Computed values

Y₂Ir₃Ge₄ (space group #64)
functional: DFT (r2SCAN)
volume per atom: 17.4 Å^3/atom

Hf₂MnFe (space group #225)
functional: DFT (r2SCAN)
450 nm reflectance: 44 %
550 nm reflectance: 37 %
633 nm reflectance: 38 %
650 nm reflectance: 41 %

Mn₃Sn(PO₄)₄ (space group #6)
functional: hybrid DFT (HSE06)
theoretical minimum vertical gap between the valence and conduction bands: 1.47 eV
theoretical E_g (with SOC): 1.10 eV

Ir₂SnSb (space group #26), 121Sb Mössbauer spectrum
functional: DFT (r2SCAN)
isomer shift (IS) at the Sb site relative to InSb: 2.01 mm/s
eQV_zz(Sb): 3.95 mm/s
electric field gradient V_zz at Sb: -9.01 ×10²¹ V/m²
EFG asymmetry parameter η at the Sb site: 0.79

BaFe2Cl8 (space group C2/c)
functional: r2SCAN+U+rVV10
mean Bader effective charge Q_B of Ba: 1.63 e
mean Bader effective charge Q_B of Fe: 1.62 e
mean Bader effective charge Q_B of Cl: -0.61 e

Sn₃SeS₃ (space group #63)
functional: hybrid DFT (HSE06)
theoretical E_g (with SOC): 0.00 eV

TlNpNbO6 (space group P-31c)
functional: r2SCAN+U
magnetization: 0.073 T

MgNi₇ (space group #225)
functional: DFT (r2SCAN)
nearest-neighbour Mg–Ni distance: 2.50 angstrom
nearest-neighbour spacing d(Ni–Ni): 2.50 angstrom

C₉H₅CrNO₄ (space group #14)
functional: r2SCAN+rVV10
number of 2p electrons per carbon atom in filled states: 2.5
occupied C 2p band centre relative to the VBM: -5.77 eV
number of 2p electrons per oxygen atom in filled states: 4.5
occupied O 2p band centre relative to the VBM: -5.99 eV

Rb₅SmO₄ (space group #59)
functional: hybrid DFT (HSE06)
remark: 4f levels left out
theoretical minimum vertical gap between the valence and conduction bands: 3.02 eV

RbScTe₂ (space group #194)
functional: r2SCAN+rVV10
nearest-neighbour Sc–Te distance: 2.96 angstrom
nearest-neighbour Rb–Te distance: 3.59 angstrom

Sc2Mo4Ni3C3 (space group C2/c)
functional: DFT (r2SCAN)
Sc 3d PDOS at E_F (states/eV/Sc atom): 0.51
Mo 4d PDOS at E_F (states/eV/Mo atom): 0.88
Ni 3d PDOS at E_F (states/eV/Ni atom): 0.76
C 2p PDOS at E_F (states/eV/C atom): 0.12

Mn₄Co₇As₆ (space group #229)
functional: r2SCAN + spin-orbit coupling
total spin magnetisation (μ₀M_spin): 1.27 T

MnRuIrAl (space group #216)
functional: DFT (r2SCAN)
unscreened intraband plasma energy: 3.85 eV
lowest plasmon energy ħω_pl: 19.95 eV
solar absorptivity of the opaque material: 46 %
light transmittance τ_v of a 10 nm layer: 18 %
interband ε_2 averaged over 800–2500 nm: 22

MgWO3(TeO3) (space group R3)
functional: r2SCAN+rVV10
energy separation ΔE to the next valence band: 0.61 eV

AgAsS₂ (space group #14)
functional: DFT (r2SCAN)
r²SCAN bandgap excluding SOC: 0.64 eV
measured: AgAsS2 (phase not stated): band gap 1.95 eV

K₃LiNp₂S₆ (space group #12)
functional: r2SCAN+rVV10
energy separation to the next valence band of the same spin: 0.00 eV

Sc6SbP2S3 (space group C2/m)
functional: DFT (r2SCAN)
mean Bader effective charge Q_B of Sc: 1.66 e
mean Bader effective charge Q_B of Sb: -1.53 e
mean Bader effective charge Q_B of P: -1.90 e
mean Bader effective charge Q_B of S: -1.54 e

Fe₂Rh₉Zn (space group #123)
functional: DFT (r2SCAN)
nearest-neighbour Fe–Rh distance: 2.64 angstrom
nearest-neighbour spacing d(Rh–Rh): 2.66 angstrom
nearest-neighbour Rh–Zn distance: 2.67 angstrom

CuGaF6 (space group R-3)
functional: DFT (r2SCAN)
elastic modulus c15: 1.6 GPa

Sr₂Ag₃Zn₅ (space group #115)
functional: DFT (r2SCAN)
imaginary part of the interband dielectric function at 0.5 eV: 80
imaginary part of the interband dielectric function at 0.75 eV: 66
imaginary part of the interband dielectric function at 1 eV: 49
imaginary part of the interband dielectric function at 1.25 eV: 29
imaginary part of the interband dielectric function at 1.5 eV: 20
imaginary part of the interband dielectric function at 2 eV: 11

Cr(Se₂O₅)(SeO₄) (space group #9)
functional: DFT (r2SCAN)
m*_DOS (electrons): 1.5 mₑ
effective density of states in the conduction band at room temperature: 4.4e+19 per cm³
energy offset of the next same-spin conduction band: 0.43 eV
energy of the opposite-spin conduction band minimum above the CBM: 1.58 eV
effective mass of holes: 6.8 mₑ
valence-band density-of-states effective mass: 5.3 mₑ

Cd₄BeSe₅ (space group #82)
functional: r2SCAN+rVV10
bulk-to-shear modulus ratio: 3.00
speed of sound (longitudinal): 3.90 km/s
transverse sound velocity: 1.88 km/s
average acoustic velocity: 2.11 km/s
T_D: 213 K
minimum phonon thermal conductivity: 0.49 W/m·K

Ba₂Au₄AlGe₃ (space group #115)
functional: DFT (r2SCAN)
theoretical band-gap energy: 0.00 eV